Calculated properties

Q: What does LDA give for a (110) superlattice of perovskite SrTiO3 and SrHfO3 (1 and 1 cation planes in turn, stress-free) (remark: not checked against measurements)?
A: The energy of formation from the perovskites, 0.5 SrTiO₃ + 0.5 SrHfO₃ is 100.6 meV per formula unit.